C40 NbSi2 was studied in r²SCAN, where its Nb 4d electron count per atom (filled states) equals 4.6, its occupied Nb 4d band center relative to the Fermi level equals -2.88 eV, its Si 3p electron count per atom (filled states) equals 2.6 and its occupied Si 3p band center relative to the Fermi level equals -4.21 eV. Within r²SCAN, MgCu2Ga (P63/mmc) is found to have an average net Bader charge per Mg atom of 1.60 e, an average net Bader charge per Cu atom of -0.74 e and an average net Bader charge per Ga atom of -0.11 e. CaY2RhO6 (P21/c) was studied in r²SCAN, where its Y 4d electron count per atom (filled states) equals 1.2, its Y 4d-band center vs. VBM (occupied states) equals -3.70 eV, its Rh 4d electron count per atom (filled states) equals 6.9, its Rh 4d-band center vs. VBM (occupied states) equals -3.43 eV, its O 2p electron count per atom (filled states) equals 5.0 and its O 2p-band center vs. VBM (occupied states) equals -3.24 eV. Within r²SCAN, La4FeSn (P-1) is found to have a ΔH_f of -0.28 eV per atom. Within r²SCAN, Ca3TaN3 (Cmcm) is found to have a ΔH_f of -1.25 eV per atom. Within r²SCAN+U, ZnNiPt2O6 (Cmmm) is found to have a Bader volume averaged over Zn sites of 9.2 Å³, a Bader volume averaged over Ni sites of 10.9 Å³, a Bader volume averaged over Pt sites of 12.8 Å³ and a Bader volume averaged over O sites of 10.1 Å³. Within r²SCAN, Ca2HfNbN4 (P2/m) is found to have a hyperbolic window width of 0.00 eV and an absorptive part ε_2 of the interband dielectric function averaged from 800 to 2500 nm of 1.4. Within r²SCAN+rVV10, C6H12N5NaO5 (P-1) is found to have an average net Bader charge per Na atom of 0.89 e, an average net Bader charge per C atom of 0.33 e, an average net Bader charge per O atom of -1.16 e, an average net Bader charge per N atom of -0.51 e and an average net Bader charge per H atom of 0.46 e.